K₂GeOS₂ in C2/m was studied in r2SCAN+rVV10 shifted to the HSE06 gap, where its refractive index extrapolated to infinite wavelength equals 1.83, its high-frequency relative permittivity equals 3.36, its n at 589 nm equals 1.88, its Δn (long-wavelength limit) equals 0.223, its birefringence at 589 nm equals 0.254 and its Abbe number Vd equals 26.
Within r2SCAN+rVV10 shifted to the HSE06 gap, K2CaYbBi2 in P-4m2 is found to have a refractive index extrapolated to infinite wavelength of 2.53, a high-frequency relative permittivity of 6.38, a n at 589 nm of 2.52, a Δn (long-wavelength limit) of 0.114, a birefringence at 589 nm of 0.013 and a direct-transition absorption onset at α = 1 × 10⁴ cm⁻¹ of 1.54 eV.
Tl₂Cu₂S₃ in Pnma was studied in r2SCAN shifted to the HSE06 gap, where its refractive index extrapolated to infinite wavelength equals 3.42, its high-frequency relative permittivity equals 11.7, its n at 589 nm equals 3.48, its Δn (long-wavelength limit) equals 0.420, its birefringence at 589 nm equals 1.127 and its direct-transition absorption onset at α = 1 × 10⁴ cm⁻¹ equals 0.90 eV.
Rb₂PbI₂Br₂ in I4/mmm was studied in r2SCAN shifted to the HSE06 gap+SOC, where its refractive index extrapolated to infinite wavelength equals 2.03, its high-frequency relative permittivity equals 4.11, its n at 589 nm equals 2.22, its Δn (long-wavelength limit) equals 0.008, its birefringence at 589 nm equals 0.002 and its direct-transition absorption onset at α = 1 × 10⁴ cm⁻¹ equals 1.76 eV.
Within r2SCAN+rVV10 shifted to the HSE06 gap, K2CeCuCl8 in P-1 is found to have a refractive index extrapolated to infinite wavelength of 1.81, a high-frequency relative permittivity of 3.28, a n at 589 nm of 1.91, a Δn (long-wavelength limit) of 0.140, a birefringence at 589 nm of 0.212 and a direct-transition absorption onset at α = 1 × 10⁴ cm⁻¹ of 2.63 eV.
Within r2SCAN+rVV10 shifted to the HSE06 gap, C5H3NI2 in Fmm2 is found to have a refractive index extrapolated to infinite wavelength of 1.96, a high-frequency relative permittivity of 3.85, a n at 589 nm of 2.03, a Δn (long-wavelength limit) of 0.484, a birefringence at 589 nm of 0.546 and an Abbe number Vd of 20.
Within r2SCAN+rVV10 shifted to the HSE06 gap, Na2CaPbCl6 in R3 is found to have a refractive index extrapolated to infinite wavelength of 1.76, a high-frequency relative permittivity of 3.11, a n at 589 nm of 1.80, a Δn (long-wavelength limit) of 0.016, a birefringence at 589 nm of 0.017 and an Abbe number Vd of 29.
Within r2SCAN shifted to the HSE06 gap, NaGdTi₂O₆ in Pmn2₁ is found to have a refractive index extrapolated to infinite wavelength of 2.24, a high-frequency relative permittivity of 5.00, a n at 589 nm of 2.32, a Δn (long-wavelength limit) of 0.055, a birefringence at 589 nm of 0.064 and an Abbe number Vd of 20.
C₉H₁₃ClN₂O₂ in P-1 was studied in r2SCAN+rVV10 shifted to the HSE06 gap, where its refractive index extrapolated to infinite wavelength equals 1.82, its high-frequency relative permittivity equals 3.33, its n at 589 nm equals 1.94, its Δn (long-wavelength limit) equals 0.379, its birefringence at 589 nm equals 0.413 and its direct-transition absorption onset at α = 1 × 10⁴ cm⁻¹ equals 2.75 eV.
Within r2SCAN+rVV10 shifted to the HSE06 gap, aluminum bromide (AlBr₃) in P2₁/c is found to have a refractive index extrapolated to infinite wavelength of 1.79, a high-frequency relative permittivity of 3.19, a n at 589 nm of 1.82, a Δn (long-wavelength limit) of 0.042, a birefringence at 589 nm of 0.045 and an Abbe number Vd of 35.
Within r2SCAN shifted to the HSE06 gap+SOC, Ba2MgBiAs in Cmc21 is found to have a refractive index extrapolated to infinite wavelength of 3.17, a high-frequency relative permittivity of 10.1, a n at 589 nm of 3.70, a Δn (long-wavelength limit) of 0.087, a birefringence at 589 nm of 0.278 and a direct-transition absorption onset at α = 1 × 10⁴ cm⁻¹ of 0.73 eV.
C₂H₆N₃O₄PS in Cc was studied in r2SCAN+rVV10 shifted to the HSE06 gap, where its refractive index extrapolated to infinite wavelength equals 1.68, its high-frequency relative permittivity equals 2.83, its n at 589 nm equals 1.71, its Δn (long-wavelength limit) equals 0.237, its birefringence at 589 nm equals 0.261 and its Abbe number Vd equals 36.
Within r2SCAN shifted to the HSE06 gap, hexagonal neodymium hydroxide is found to have a refractive index extrapolated to infinite wavelength of 1.74, a high-frequency relative permittivity of 3.03, a n at 589 nm of 1.76, a Δn (long-wavelength limit) of 0.022, a birefringence at 589 nm of 0.026 and an Abbe number Vd of 56.
K4NiF6 in R-3c was studied in r2SCAN+U shifted to the HSE06 gap, where its refractive index extrapolated to infinite wavelength equals 1.43, its high-frequency relative permittivity equals 2.06, its n at 589 nm equals 1.44, its Δn (long-wavelength limit) equals 0.006, its birefringence at 589 nm equals 0.006 and its Abbe number Vd equals 90.
potassium tungstate (K₂WO₄) in C2/m was studied in r2SCAN shifted to the HSE06 gap, where its refractive index extrapolated to infinite wavelength equals 1.71, its high-frequency relative permittivity equals 2.91, its n at 589 nm equals 1.73, its Δn (long-wavelength limit) equals 0.012, its birefringence at 589 nm equals 0.013 and its Abbe number Vd equals 42.
Within r2SCAN+rVV10 shifted to the HSE06 gap, C₆H₄AgN₃O₃ in P-1 is found to have a refractive index extrapolated to infinite wavelength of 1.92, a high-frequency relative permittivity of 3.68, a n at 589 nm of 1.99, a Δn (long-wavelength limit) of 0.386, a birefringence at 589 nm of 0.444 and an Abbe number Vd of 15.